crystal	space group	system	functional	E$_{surf}$ [J m-2]
Fe2Pd5	C2/c	(001) surface, 10.5 Å film	PBEsol	2.04